Computed values

Formula, System, Method, Remark, avg. effective CN of Y, Mean Y bond distance [Å], Average net Bader charge per Y atom [e], Minimum Y–Y separation [Å], Shortest Y–vacancy distance d(Y–V_O) [Å], Average bond vector change in regions remote from the dopants [Å]
a free-standing (101) film of 6 cation layers cut from tetragonal (P42/nmc) ZrO2, "indexed on a 3.6 × 3.6 × 5.2 Å cell, with 2 H2O taken up on each face, doped with 2 Y for Zr and 1 O vacancy per 45 Å² cell, dopants in the outermost cation layer", r2SCAN+rVV10, not checked against measurements, 6.8, 2.306, 2.26, 3.58, 2.22, 0.01
unsupported 6-cation-layer (111) slab cleaved from ferroelectric o-Hf0.5Zr0.5O2 (Pca21), "polar axis c, Hf and Zr in alternate planes, with 1 × (OH⁻ added on the positive face and H⁺ added on the negative face), doped with 2 Y for Hf and 1 O vacancy per 45 Å² cell, dopants in the outermost cation layer at the polarization's negative face", r2SCAN+rVV10, not checked against measurements; includes a lasting rearrangement of the host, 5.8, 2.273, 2.24, 3.54, 1.86, 0.00